Calculated properties

a Ge dangling bond (backed by two Si and one Ge) near the interface of SiO2 on relaxed Si0.75Ge0.25(001), 0.9 Å into the Si0.75Ge0.25 from interface 1, total charge +1, reaction: Ge-H → bare Ge + H in a nearby bond by HISS (remark: one path at one site in one model; the products have a lower arrangement; the same calculation in HSE06 missed its lab check) => reverse barrier 0.43 eV
regular Al-O bond near the interface of Al<sub>2</sub>SiO<sub>5</sub>-covered GaN(0001), 1.1 Å into the amorphous Al2SiO5 from interface 2, the N face, (000-1), of GaN against Al2SiO5, total charge 0, reaction: Al-O + H2 → Al-H + H-O by RPBE (remark: one path at one site in one model; the bonds that change differ from those named; the products have a lower arrangement; not checked against measurements) => reverse barrier 0.70 eV, total-energy change from initial to final state 0.44 eV
α-quartz SiO<sub>2</sub>(0001) surface with 9.7 F atoms/nm², etch step (*O)SiF3 + ClF3(g) → *OClF2 + SiF4(g) (ClF3 breaking the last Si-O back bond; once the site has reacted with 1 HF), 1.44 nm² slab model by HSE06-D3(BJ)//r2SCAN+rVV10 (remark: r2SCAN+rVV10 missed its lab check on barriers; a higher saddle may lie on the way; a lower path may exist; the saddle covers only a later part of the step; the saddle covers only part of the step) => reverse activation energy relative to the adsorbed products 1.84 eV
fluorinated β-Ga2O3(010), with 2.9 terminal F and 8.7 bridging F per nm², etch step *GaF3 + *O + HF(g) + H2O(g) → *GaF3-F + *O-H + H2O(g) (HF splitting its H-F bond over GaF3 and O, with H2O as the proton's relay), 1.37 nm² cell by HSE06-D3(BJ)//r2SCAN+rVV10 (remark: not checked against measurements; a barrierless path may exist; a higher saddle may lie on the way; the product is barely a minimum; the saddle covers only a later part of the step; the saddle covers only part of the step; the surface is metastable, as it has a lower form) => reverse activation energy relative to the adsorbed products 0.03 eV